Simulation summary

Within ωB97X-D3(BJ), gaseous RuF2(NH2)⁻ (triplet, anion of: amidodifluororuthenium) is found to have a central atom–ligand distance d(Ru–F) of 1.933 Å, a Ru-N internuclear distance of 1.937 Å, a ∠F–Ru–F of 160 degrees, a F-Ru-N bond angle (min.) of 96 degrees and a maximum F-Ru-N angle of 104 degrees.

gaseous RuF2(CO)2⁻ (doublet, anion of: dicarbonyldifluororuthenium) was studied in ωB97X-D3(BJ), where its central atom–ligand distance d(Ru–F) equals 2.002 Å, its central atom–ligand distance d(Ru–C) equals 1.839 Å, its ∠C–Ru–C equals 89 degrees, its C-Ru-F bond angle (min.) equals 92 degrees, its maximum C-Ru-F angle equals 178 degrees and its ∠F–Ru–F equals 86 degrees.

gaseous RuF2⁻ (quartet, anion of: ruthenium difluoride) was studied in ωB97X-D3(BJ), where its central atom–ligand distance d(Ru–F) equals 1.949 Å and its ∠F–Ru–F equals 180 degrees.

gaseous RuF(CO)4 (name: tetracarbonylfluororuthenium) was studied in ωB97X-D3(BJ), where its Ru-F internuclear distance equals 1.984 Å, its shortest central atom–ligand distance d(Ru–C) equals 1.892 Å, its largest Ru–C separation between centre and ligand equals 1.980 Å, its smallest carbon–ruthenium–carbon angle equals 92 degrees, its largest C–Ru–C bond angle equals 165 degrees and its C-Ru-F bond angle (min.) equals 87 degrees.